Simulation summary

Formula; Case; Theory; Remark; q_ads (Bader) [e]; Change in surface work function after adsorption [eV]; Harmonic ν_max of the adsorbate [cm⁻¹]
atomic N coadsorbed with 4.9 preadsorbed C₂H₅ per nm² on Ru(0001); surface cell area 1.02 nm²; rev-vdW-DF2; "the layer has a lower arrangement that the search missed; the search may have missed a lower arrangement of the layer"; -0.87; 0.12; 552
H2O2 adsorbed on Ir(111) precovered with 1.9 (EtCp) per nm²; 1.61 nm² cell; rev-vdW-DF2; -; -0.08; 0.12; 3294
Rh(Me-amd)(CO)2 adsorbed on Rh(111) precovered with 15.9 Zn per nm²; 1.57 nm² cell, Me-amd: N,N'-dimethylacetamidinate; rev-vdW-DF2; -; -0.41; -0.59; 3030
SiH₂Cl₂ on Co/Si-terminated CoSi(100) with 3.4 preadsorbed CH₂CHCH₂ per nm²; surface cell area 1.17 nm²; rev-vdW-DF2; "the layer rearranges into a higher form than its reference, and a lower one may exist; an adsorbed state may be short-lived; it may split as it lands"; -0.30; 0.51; 2085
atomic O adsorbed on Mo(321) precovered with 1.2 C6H6 per nm²; 1.67 nm² cell; rev-vdW-DF2; -; -1.03; 0.12; 592